[HSE06-D3(BJ)//r2SCAN+rVV10] AlN(10-10) with every surface Al capped by one NH2 and every surface N by one H, reaction N-AlMe(OiPr)* + N → N-AlMe(OCMe2)* + NH (hydrogen abstraction by a radical; following N-H* + AlMe2(OiPr) → N-AlMe(OiPr)* + CH4; the grafted Al is bonded to one N and one NH2 of the surface), periodic cell with a 0.93 nm² cross section: calculated HOMO–LUMO gap of the thin slab before reaction (including surface states) = 4.92 eV, highest occupied level of the slab relative to the vacuum level before the reaction = -5.89 eV, vacuum-referenced LUMO level of the slab prior to the reaction = -0.97 eV, calculated E_LUMO − E_HOMO of the thin slab in the TS configuration (surface states counted) = 2.74 eV, calculated thin-slab Eg including surface states after reaction and desorption of any gaseous byproduct = 2.82 eV, vacuum-referenced highest occupied level of the reacted slab once any volatile product has desorbed = -3.98 eV
[r2SCAN+rVV10//rev-vdW-DF2] the reaction Rh(CH2CHCHCH2)* + O* → Rh(CH2CHCCH2)* + OH* on Rh(111) (remark: the same calculation in rev-vdW-DF2 missed its lab check; the slab's lower magnetic state isn't used): Ea relative to separately adsorbed reactants = 1.44 eV
[ωB97M-V//ωB97X-D3(BJ)] gas-phase reaction CH3C(O)OH + Si(OCH3)(OSiH3)3 → CH3OH + Si(OSiH3)3(OC(O)(CH3)), second reactant: a molecular model of a methoxy group; surface modeled: silica: quantum tunnelling correction factor at 100 °C from the Eckart model for the highest transition state = 1, quantum tunnelling correction factor at 200 °C from the Eckart model for the highest transition state = 1, quantum tunnelling correction factor at 300 °C from the Eckart model for the highest transition state = 1, quantum tunnelling correction factor at 400 °C from the Eckart model for the highest transition state = 1
[RPBE ΔSCF on r2SCAN+rVV10 geometries] O(2×2)/Ru(0001) surface with hcp-site O at 1/4 ML coverage, surface Ru atom (bonded to O and 9 Ru, and to N of the adsorbate; 1.1 Å below the adsorbate-free surface's top heavy atom; one of 2 alike) beside intact adsorbed benzotriazole, surface concentration Γ = 0.99 nm⁻² (remark: its lab check passed, but had no case like this): Ru 3d5/2 binding energy (referenced to the Fermi level, calibrated to one measured line) = 280.06 eV, Ru 3d5/2 BE shift from the substrate signal = 0.07 eV
[TASK on r2SCAN+rVV10 geometries] a shorted capacitor of wurtzite Al0.67Sc0.33N (0001) between Al(111) electrodes, 8 cation planes thick, ordered alloy with zigzag chains of the rarer cation, fcc Al strained to fit the film, abrupt single-domain model, with 1 N added for each outermost cation at its top interface, polarized away from the top interface (remark: not checked against measurements; an electrode reconstructed; an electrode reconstructed in the reference capacitor): top-interface n-type SBH change from its stoichiometric value = 0.73 eV
[r2SCAN + T-matrix and Boltzmann transport] wurtzite BeO, As-for-O substitution, -1 charge state, 1 × 10²⁰ defects per cm³, excluding scattering by free carriers, isotropic average (remark: this method missed its lab check on dopants that give free carriers; the defect's scattering is probably a little low; the change in the bonds probably reaches beyond the atoms calculated): relative lowering of the 300 K lattice thermal conductivity = 62 %, increase in inverse thermal conductivity at 300 K = 4.7 m K/kW
[HSE06 (relaxed in HSE06)] H_i in a-In-Ga-Zn-O (In:Ga:Zn = 2:1:2), mean across sites (remark: a learned potential made the glass; not checked against measurements; the RPA puts such levels lower in energy; some of its traps are shallow in r2SCAN, and may ionise in a larger cell): (-1/+1) charge transition level below the CBM = -0.76 eV, depth of the ε(+1/-1) transition level below the CBM, after any downhill hop at each charge = -0.76 eV
[r2SCAN+rVV10//rev-vdW-DF2] Rh(acac)(CO) adsorbed on Al/Rh-terminated RhAl(110), acac: acetylacetonate (remark: the same calculation in rev-vdW-DF2 missed its lab check): E_form using solid Rh and CH4, H2O and H2 gases as references = 6.07 eV
[vdW-DF2] Br2/NiAl(110) adsorption system with a bare substrate, coverage 1.08 per nm², reacted: split into 2 × Br (on Al and Ni), 1 Br-Br bond opened (remark: the same calculation in r2SCAN+rVV10 missed its lab check): energy change on reactive adsorption of the gas-phase molecule (negative if exothermic) = -2.90 eV
[r2SCAN+rVV10] Sr-doped m-Hf0.5Zr0.5O2 (P21/c), 6.25 cat% Sr, with 3.12% compensating O vacancies, polar-phase (001) in-plane lattice, ε∥ = 0%, this phase in its lowest-energy epitaxial orientation, single quasirandom Hf15Zr15Sr2O62 supercell: mean Sr charge state from Bader partitioning, positive for electron loss = 1.60 e, mean Hf charge state from Bader partitioning, positive for electron loss = 2.71 e, mean Zr charge state from Bader partitioning, positive for electron loss = 2.67 e, mean O charge state from Bader partitioning, positive for electron loss = -1.35 e
[ωB97X-D3(BJ)] ligand redistribution Pt(CH3)2(CO)2(g) + BH3(g) → PtH(CH3)(CO)2(g) + BH2CH3(g): entropy change of the reaction at 298 K and 1 bar = 26.2 J/(mol K), ΔZPE of reaction = 1.8 kJ mol⁻¹
[rev-vdW-DF2] reaction Cu(acac)* + H* → Cu* + Hacac* on Cu(111), Hacac: acetylacetone (enol), acac: acetylacetonate (remark: this method puts whole depositions too far uphill): reaction energy for separately adsorbed reactants and products = 0.47 eV
[DFT-r2SCAN] the coincidence interface of Ir(111) with TiN(001), matched at 16:11 surface cells, rotated by 4.3°, TiN strained by 3.6% and 0.3% (remark: an idealized interface; the partner is strained, as a thick film wouldn't be; a lower structure may exist): shortest Ir-N distance across the interface = 2.13 angstrom, shortest Ir-Ti distance across the interface = 2.52 angstrom
[LAK] Ti on Al's site in a stack of amorphous Al2O3 between TiN(001) electrodes, 2.0 Å from the electrode's outer plane at interface 1, at a site bonded to 4 O, 8.6×10¹³ per cm² (remark: one site in one model; the defect moves or rebonds away from this site; includes a wider rearrangement of the stack; not checked against measurements): formation energy at the electrode's Fermi level (against hcp Ti and fcc Al) = 0.52 eV
[DFT-HSE06] wurtzite GaN (P63mc), Li on Ga's site next to a vacancy of N, in its lowest form at each charge (remark: not checked against measurements): trace of the relaxation volume tensor for q = -1, EF at the VBM = -2.2 Å3, relaxation volume in charge state -1 with the Fermi level at the conduction band minimum = -8.3 Å3, formation energy shift per percent of tensile biaxial (001) strain, q = -1, at EF = EV = 99 meV/%, formation energy change per unit tensile strain under [100] uniaxial stress, q = -1, EF at the valence band maximum = 34 meV/%
[DFT-PBEsol] polar orthorhombic (Pca21) HfO2 with 75% Zr on the cation sites, the dopants filling adjacent cation planes in turn, normal to the a axis, stress-free Zr24Hf8O64 supercell, lowest-barrier unconstrained polarization reversal pathway found in 32 f.u. (remark: not checked against measurements): polarization switching barrier = 48.6 meV per formula unit
[r2SCAN with semicore states] amorphous InGaO_x (In/Ga = 1/1), O atom (bonded to 2 In and 1 Ga at 1.84 to 2.19 Å), quenched structure 1, no defects (remark: such values missed their lab check; a learned potential made the glass): C_Q (e²qQ/h) of ¹⁷O = 3.79 MHz
[transition-state theory on rev-vdW-DF2//r2SCAN+rVV10] clean TiN(100), MoF6 adsorbed on a full inhibitor layer of acetic acid (bound by AcOH → C2H3O2* + ½ H2; 5.6 per nm²), lateral cell area: 1.78 nm² (remark: not checked against measurements; each molecule is taken to wait as the bound ion; its electronic state is in doubt; the adsorbed precursor is ionized, so this holds only at about one per cell; with estimated vibrations): Arrhenius Ea for molecular desorption at 400 °C = 1.26 eV, log10(k_des/s⁻¹) for molecular desorption at 250 °C = 3.1, log10(k_des/s⁻¹) for molecular desorption at 400 °C = 5.9, log10(k_des/s⁻¹) for molecular desorption at 550 °C = 7.6
[PBEsol on rescaled r2SCAN geometries (VASP)] AsGa (F-43m), Zn on Ga's site at the antiphase boundary on (110), boundary with a lateral offset from the ideal structure, -1 charge state, energy at its bulk site set to zero (remark: not checked against measurements): E_site at d = 0.9 Å from the fault center (neighbors: 1 Ga, 3 As) = 0.187 eV, site energy at 3.0 Å from the fault center with 4 As neighbors = -0.051 eV
[DFT-r2SCAN] interstitial C at the metastable form of the coincidence interface of Al3Sc(111) with N-terminated wurtzite AlN(000-1), one solute atom per 1.16 nm², matched at 4:13 surface cells, rotated by 13.9°, AlN strained by 3.2% and 3.2% (remark: not checked against measurements; an idealized interface, with no sites tried inside the AlN; the clean interface may be only metastable; the conductor would break within itself first; the fracture surfaces are metastable; includes a transfer of charge that parted faces wouldn't have): free-surface segregation energy from an interstitial site in bulk Al3Sc (negative if bound), solute on the AlN fracture surface = -2.02 eV
[optB88-vdW//rev-vdW-DF2] CH3NC(CH2)N adsorbed on Si-terminated NiSi2(111) (remark: the same calculation in rev-vdW-DF2 missed its lab check): ΔE_form with CH4, NH3 and H2 gases as the energy reference = 3.06 eV
[rev-vdW-DF2] CH2CHCH2 on Co/Si-terminated CoSi(100) with 8.5 preadsorbed SiCl per nm², simulation cell of 1.17 nm² in the surface plane (remark: the program warned about an electronic state; an adsorbed state may be short-lived; the search may have missed a lower arrangement of the layer): C–H bond length in the adsorbate = 1.09 angstrom, C–C bond length in the adsorbate = 1.38 angstrom
[DFT-r2SCAN] an O vacancy with 2 N in place of 2 O beside it near the interface of amorphous Al2O3 on amorphous InGaZnO4, 0.7 Å into the amorphous InGaZnO4 from interface 2 (remark: one site in one model; a lower structure may be missing; includes a wider rearrangement of the stack; an unsure charge correction; not checked against measurements): passivation energy relative to N2 and O2 molecular reservoirs (negative = exothermic), EF at midgap of amorphous InGaZnO4 = 6.53 eV
[HSE06 on r2SCAN geometries] a-InGaZnO4 (cooling rate 270 K/ps), Zn atom (neighbours O at 1.93, 1.94, 1.98 and 2.02 Å; nearest metal In at 2.93 Å; 3.76 Å from the defect) at an O vacancy (charge +2; the missing O was bonded to 2 In and 2 Zn; nearest metals Zn at 1.6 Å, Zn at 1.9 Å, In at 2.5 Å, In at 2.6 Å and Ga at 3.0 Å) (remark: such values missed their lab check; a learned potential made the glass; includes a lasting rearrangement of the glass): nuclear quadrupole coupling constant C_Q of ⁶⁷Zn = 25.6 MHz, asymmetry ηQ of the quadrupole coupling tensor = 0.28